Simulation summary

When an ordinary Ge–Ge bond carrying an added F atom near the GeO2/Ge(001) interface, with the GeO2 nitrided (at a depth of 1.1 Å in the Ge from interface 2) is calculated with hybrid DFT (HSE06) (remark: one site in one model; one charge is only metastable; this method missed its lab check), the +1/0 trap level above the germanium valence band edge is 0.78 eV.